We ran r²SCAN+rVV10 with independent particles and HSE06's gap, at 589 nm on NaAlSi2C3 (space group P63/mmc) and found that its birefringence at 589 nm, if that lies below the direct gap is 0.135 and its refractive index at 589 nm, if that lies below the direct gap is 2.59.

We ran r²SCAN+rVV10 with independent particles and HSE06's gap, at 589 nm on BeSn2OF4 (space group P-1) and found that its birefringence at 589 nm, if that lies below the direct gap is 0.085 and its refractive index at 589 nm, if that lies below the direct gap is 1.96.

We ran r²SCAN with independent particles and HSE06's gap, at 589 nm on NbO2F (niobium dioxyfluoride) (space group Imma) and found that its birefringence at 589 nm, if that lies below the direct gap is 0.782 and its refractive index at 589 nm, if that lies below the direct gap is 2.25.

When In2ZrBr6 (space group R-3) is calculated with r²SCAN+rVV10 with independent particles and HSE06's gap, at 589 nm, the birefringence at 589 nm, if that lies below the direct gap is 0.155 and the refractive index at 589 nm, if that lies below the direct gap is 2.41.

We ran r²SCAN with independent particles and HSE06's gap, at 589 nm on HfZrO2Se2 (space group R3) and found that its birefringence at 589 nm, if that lies below the direct gap is 0.000.

We ran r²SCAN with independent particles and HSE06's gap, at 589 nm on Hg6(PF6)Te4F3 (space group R-3) and found that its birefringence at 589 nm, if that lies below the direct gap is 0.014 and its refractive index at 589 nm, if that lies below the direct gap is 2.17.

When P4S3 (phosphorus sesquisulfide) (space group R3m) is calculated with r²SCAN+rVV10 with independent particles and HSE06's gap, at 589 nm, the birefringence at 589 nm, if that lies below the direct gap is 0.282 and the refractive index at 589 nm, if that lies below the direct gap is 2.55.

When the potassium tantalum selenide K3TaSe4 (space group I-43m) is calculated with r²SCAN with independent particles and HSE06's gap, at 589 nm, the birefringence at 589 nm, if that lies below the direct gap is 0.000 and the refractive index at 589 nm, if that lies below the direct gap is 2.28.